Calculated properties

ZnPdO2 (P42/mmc); HSE; calculated energy band gap: 2.01 eV
Hg2W3MoSe6S2 (P-3m1), temperature: 300; Boltzmann equation in r2SCAN+rVV10; orientation-averaged phonon thermal conductivity at room temperature from r²SCAN Boltzmann transport calculations: 7.59 W m-1 K-1; average relative linewidth ⟨Γ/ω⟩ at room temperature from the r2SCAN phonon Boltzmann equation: 5.80 %; wave-like tunneling fraction of the lattice thermal conductivity at room temperature from the Boltzmann transport equation with r2SCAN: 3.00 %
Lu2ZnS4 (P-3m1); HSE; calculated minimum vertical gap between the valence and conduction bands: 1.88 eV; calculated SOC-corrected band gap: 1.82 eV [measured: Lu2ZnS4 (olivine type, Pnma): band gap = 3.7 eV]
Cs5InPb8 (R-3m), temperature: 300; r2SCAN+rVV10; c-axis lattice thermal conductivity at room temperature from the Boltzmann transport equation with r2SCAN: 0.19 W m-1 K-1